formula	symmetry	functional	net magnetic moment [μB per atom]
Li$_6$ZnSi$_3$	P$\bar{6}$m2	r²SCAN+rVV10	0.00
Pt$_5$HgAs	P4/mmm	r²SCAN+rVV10	0.00
MgB$_5$	C2/m	r²SCAN	0.00
CaRuSi	P4/nmm	r²SCAN+rVV10	0.00
Cs3BaSbTe	P3m1	r²SCAN	0.00
BeSb$_2$	I4$_1$/amd	r²SCAN+rVV10	0.00
Mg2VN3	Cc	GGA-PBEsol	0.00
paraelectric hexagonal YGaO$_3$	-	r²SCAN	0.00